Computed values

RPBE run on rhombohedral Ag2NiO2 [#166] finished: magnetic moment = 0.15 μB/atom
WC run on monoclinic CoPtSi2 [#6] finished: theoretical band gap = 0.00 eV
HSE06 run on SiGe [R3m], -1% biaxial strain in the (11-20) plane finished: theoretical smallest direct gap = 1.413 eV
PBE run on GaAl2InO6 [Cm], -1% biaxial strain in the (001) plane finished: longest distance from Al to its first shell of neighbours = 2.043 Å, strain normal to the (001) plane = 0.818 %
PBE run on tetragonal Hf3TiO8 [#123] finished: density = 9.236 g/cm³, mean distance to the nearest neighbour = 2.174 Å, lattice constant a = 3.563 Å, lattice constant c = 10.07 Å, mean distance from the Ti site to its 8 nearest neighbours = 2.150 Å
LDA run on orthorhombic ZnGeN2 [Pna21] finished: theoretical smallest direct gap = 1.796 eV [expt.: band gap = 3.2 eV]
PBE run on tetragonal K2Na2PBr [#99] finished: bulk modulus = 15 GPa
MS2 run on cubic La2TiMnO6 [#225] finished: density of states within about 0.2 eV of the Fermi level = 0.284 states/eV per atom, spin polarisation near the Fermi level = -96.35 %, largest spin moment on one atom = 1.365 μB